crystal & space group & case & method & remark & result \\
\hline
Al$_{4}$Ag & P-6m2 & - & GGA-PBEsol & - & density of states within about 0.4 eV of the Fermi level 0.374 states/eV per atom \\
PtAl2 & I4/mmm & Cu substituting for Pt, under +1% of biaxial strain in the (001) plane, 1 in 8 & GGA-PBEsol & - & density of states within about 0.4 eV of the Fermi level 0.391 states/eV per atom \\
Sn$_{5}$C$_{3}$ & P-43m & - & rev-vdW-DF2 & - & density of states within about 0.4 eV of the Fermi level 0.247 states/eV per atom \\
Cs$_{2}$TeSeO$_{8}$ & I-4m2 & - & PBE+D3(BJ) & - & density of states within about 0.4 eV of the Fermi level 0.816 states/eV per atom \\
NbSi2 & P3112 & - & GGA-PBE & - & density of states within about 0.4 eV of the Fermi level 0.328 states/eV per atom \\
Al$_{2}$Na$_{2}$SiGe & P4mm & neutral V$_\text{Al}$ defect, supercell of 24 atoms & BLYP & - & density of states within about 0.4 eV of the Fermi level 0.237 states/eV per atom \\
PdNiSi & Cm & Ge substituting for Si (next to 4 Ni and 5 Pd), 1 in 9 & r²SCAN & - & density of states within about 0.4 eV of the Fermi level 0.259 states/eV per atom \\
NbHfCN & R3m & Zr$_\text{Hf}$ defect, dopant: Zr, 25% & r2SCAN+D3(BJ)-ATM & - & density of states within about 0.4 eV of the Fermi level 0.317 states/eV per atom \\
AgAu & R-3m & - & rSCAN & - & density of states within about 0.4 eV of the Fermi level 0.267 states/eV per atom \\
Fe$_{2}$Li$_{2}$PSb & P4mm & - & GGA-PBEsol & doubtful: the average over energy may be far from the value at the Fermi level itself, and can even change the other way & density of states within about 0.4 eV of the Fermi level 0.594 states/eV per atom \\
NiPtFe$_{6}$ & Fm-3m & - & r²SCAN & - & density of states within about 0.4 eV of the Fermi level 0.910 states/eV per atom; spin polarisation near the Fermi level -71.59 %; largest spin moment on one atom 2.958 μB \\
NiCoSi$_{4}$ & P4/mmm & Ge$_\text{Si}$ defect, dopant: Ge, 6.25% & GGA-PBEsol & - & density of states within about 0.4 eV of the Fermi level 0.198 states/eV per atom \\
Pt5SSe7Te2 & Cm & Cl substituting for Se (site 7 of 7), 7.14% Cl & PBE+D3(BJ) & - & density of states within about 0.4 eV of the Fermi level 0.310 states/eV per atom \\
Ag$_{3}$Li & P6$_{3}$/mmc & neutral Li$_\text{i}$ defect, biaxially strained by +3% in the (0001) plane, cell of 24 atoms & r²SCAN & doubtful & density of states within about 0.4 eV of the Fermi level 0.230 states/eV per atom \\
Ti$_{2}$C & Fd-3m & - & rSCAN & - & density of states within about 0.4 eV of the Fermi level 0.506 states/eV per atom \\
Ti$_{2}$ZrHfN$_{4}$ & Pmmm & - & GGA-PBEsol & - & density of states within about 0.4 eV of the Fermi level 0.391 states/eV per atom \\
VPt3 & Pm-3m & Ti substituting for V, 12.5% Ti & AM05 & - & density of states within about 0.4 eV of the Fermi level 0.996 states/eV per atom; spin polarisation near the Fermi level 64.92 %; net spin moment of the cell 9.003 μB; largest spin moment on one atom 1.392 μB \\
TaZrSi$_{2}$ & R-3m & Hf$_\text{Zr}$ defect, on 1 of 7 sublattice sites & GGA-PBEsol & - & density of states within about 0.4 eV of the Fermi level 0.504 states/eV per atom \\
Cu$_{3}$CdO$_{4}$ & P3m1 & neutral V$_\text{Cu}$ defect (site 3 of 3), supercell of 32 atoms & PBE+D3(BJ) & - & density of states within about 0.4 eV of the Fermi level 0.840 states/eV per atom; spin polarisation near the Fermi level -27.89 %; net spin moment of the cell 8.871 μB; largest spin moment on one atom 0.520 μB \\
HfTe$_{2}$ & P-3m1 & neutral V$_\text{Hf}$ defect, supercell of 27 atoms & PBE+D3(BJ) & - & density of states within about 0.4 eV of the Fermi level 0.387 states/eV per atom \\
ZnCo$_{4}$La & P-6m2 & - & optB88-vdW & - & density of states within about 0.4 eV of the Fermi level 1.227 states/eV per atom; spin polarisation near the Fermi level -56.26 %; largest spin moment on one atom 1.223 μB \\
TiMgB$_{4}$ & P6/mmm & C$_\text{B}$ defect, dopant: C, 6.25% & DFT-LDA & - & density of states within about 0.4 eV of the Fermi level 0.190 states/eV per atom \\
SnSb$_{2}$Te$_{4}$ & C2/m & - & GGA-PBE & doubtful: the cells may differ in a second way, such as a distortion that only some of them made, so their differences needn't come from the stated change & density of states within about 0.4 eV of the Fermi level 0.412 states/eV per atom \\
Al$_{4}$CuRu & R-3m & neutral Cu$_\text{Ru}$ defect, supercell of 24 atoms & GGA-PBE & - & density of states within about 0.4 eV of the Fermi level 0.401 states/eV per atom \\
CoTiGe$_{2}$Si$_{2}$ & R3m & neutral Co$_\text{Ti}$ defect, supercell of 24 atoms & MS2 & - & density of states within about 0.4 eV of the Fermi level 0.406 states/eV per atom \\
HfMoWTiO8 & Pmmm & - & GGA-PBE & - & density of states within about 0.4 eV of the Fermi level 0.479 states/eV per atom; spin polarisation near the Fermi level 34.73 %; largest spin moment on one atom 1.454 μB \\
ordered TiGa$_{0.25}$Al$_{0.75}$ & Pmmm & Zr$_\text{Ti}$ defect, on 1 of 16 sublattice sites & GGA-PBE & - & density of states within about 0.4 eV of the Fermi level 0.849 states/eV per atom \\
PdPtGeSi & P2$_{1}$/m & Ga$_\text{Ge}$ defect, on 1 of 8 sublattice sites & GGA-PBE & - & density of states within about 0.4 eV of the Fermi level 0.269 states/eV per atom \\
rock-salt TaC & Fm-3m & neutral O interstitial, 32-atom cell & r²SCAN & - & density of states within about 0.4 eV of the Fermi level 0.280 states/eV per atom \\
YHg & Pm-3m & neutral Hg vacancy, 32-atom cell & r²SCAN & - & density of states within about 0.4 eV of the Fermi level 0.814 states/eV per atom \\
TaMoS4 & - & sheet & optB88-vdW & - & density of states within about 0.4 eV of the Fermi level 0.419 states/eV per atom \\
B2 ZnY & - & Cu$_\text{Zn}$ defect, on 1 of 16 sublattice sites & GGA-PBEsol & - & density of states within about 0.4 eV of the Fermi level 0.909 states/eV per atom \\